Simulation summary

Task: estimate the HSE06 hybrid DFT result for orthorhombic Cl$_4$Cu$_2$KTl in I222 (remark: doubtful).
Answer: θ$_D$ from the mean sound velocity 131.7 K

Task: estimate the GGA-PBEsol result for rhombohedral In$_2$N$_7$Sc$_3$Y$_2$ in R3m.
Answer: second-order elastic constant C$_{13}$ 98.11 GPa, second-order elastic constant C$_{33}$ 357.0 GPa, second-order elastic constant C$_{44}$ 97.00 GPa, Poisson's ratio (Voigt–Reuss–Hill average) 0.250, v$_L$ (polycrystal) 7.461 km s⁻¹ and shear sound speed (polycrystalline) 4.309 km s⁻¹

Task: estimate the HSE06 hybrid DFT result for Ga2AlP3 in P3m1 (-1% biaxial strain in the (0001) plane).
Answer: calculated E$_g$^dir 3.000 eV

Q: What does PET-OMAD-S (machine-learned potential) give for YNiC2 in Amm2 (remark: without LO-TO splitting)?
A: The ω$_{max}$(Γ) is 1338 1/cm.

Task: estimate the HSE06 hybrid DFT result for monoclinic C$_5$HfSi$_4$ in Cm.
Answer: average DOS within approximately ±0.2 eV of the Fermi level 0.223 states/eV per atom

Task: estimate the GGA-PBEsol result for hexagonal InS$_2$Ta in P-6m2 (+1.2% uniaxial strain along [0001]).
Answer: volume per atom 20.5 A^3/atom

Q: What does r2SCAN+D4 give for rhombohedral Ca$_2$HgS$_4$Zn in R3m?
A: The mean electronic dielectric constant ε$_∞$ is 4.963 and the zero-frequency electronic refractive index (directional average) is 2.228.

Q: What does GGA-PBEsol give for CsNaPH in P3m1?
A: The ΔE$_f$ is -0.35 eV per atom.

Q: What does HSE06 hybrid DFT give for tetragonal InZn$_2$ in I4/mmm?
A: The average DOS within approximately ±0.2 eV of the Fermi level is 0.266 states/eV per atom.

Task: estimate the GGA-PBEsol result for rhombohedral F$_6$FeV in R-3 (+1% biaxial strain in the (0001) plane).
Answer: net spin moment 0.38 μ_B/atom

Q: What does r2SCAN meta-GGA give for Cs2SrMg2S4 in C2/m?
A: The lattice constant a is 16.32 Å, the b is 4.252 Å, the c is 8.202 Å, the ρ$_{calc}$ is 3.275 g/cm³, the mean NN distance is 2.741 Å and the conventional unit-cell parameter β is 109.1 degrees.

Q: What does r2SCAN+rVV10 give for orthorhombic BPt in Cmcm (on the lattice of NiB)?
A: The average DOS within approximately ±0.2 eV of the Fermi level is 0.162 states/eV per atom and the Fermi velocity averaged over the Fermi surface is 9.394 10⁵ m/s.